Computed values

compound	symmetry	functional	volume [Å3/atom]
BiSF	P6₃mc, no. 186	HSE06 hybrid DFT	22